Calculated properties

compound; system; theory; remark; result
bare amorphous InGaZnO4 substrate; "surface Ga atom (bonded to 3 O, and to N of the adsorbate; 1.9 Å below the adsorbate-free surface's top heavy atom) beside intact adsorbed Ta(NMe2)5, coverage 0.86 per nm²"; HSE06 ΔSCF on r2SCAN+rVV10 geometries; "its lab check passed, but had no case like this; one small patch, and a learned potential made the glass; partly dissociated, with a bond stretched by over 18%; its calibration, in a metal, may not carry over; at best metastable, as a reacted form is lower; a bond of the surface opens"; gallium 2p3/2 ionisation energy referred to the adsorbate-free surface's vacuum level after calibration against a single measured line 1122.93 eV
GaN(0001), with three F for every four top Ga atoms; "surface Ga atom (bonded to 3 N and 2 F; 1.8 Å below the surface's top heavy atom; one of 3 alike)"; HSE06 ΔSCF on r2SCAN+rVV10 geometries; "its lab check passed, but had no case like this; the slab has an unscreened polarization field; its calibration, in a metal, may not carry over"; vacuum-referenced Ga 2p3/2 core-level binding energy calibrated against one experimental peak 1125.01 eV